DFT results

gas-phase ion-pair formation e⁻ + IrMeF3 → IrMeF2⁺ + F⁻ + e⁻ | ωB97M-V//ωB97X-D3(BJ) (remark: not checked against measurements; a ground state's spin is unsure) | thermodynamic threshold energy at 0 K: 9.24 eV